First-principles data

r²SCAN+rVV10 run on (101)-oriented α-cristobalite SiO2 with a single-silanol surface concentration of 4.9 × 10¹⁴ cm⁻², Br atom (in BrHOSb; bonded to Sb) of the adsorbed product of the step O-SbBr2* + H2O → O-SbBr(OH)* + HBr (earlier: SbBr3 binds at O-H and loses Br as HBr), coverage 0.61 per nm² (remark: the product may have lower forms) finished: interatomic distance between bonded Br and Sb atoms = 2.55 Å, vertical position with respect to the top non-H surface atom prior to adsorption = 2.1 Å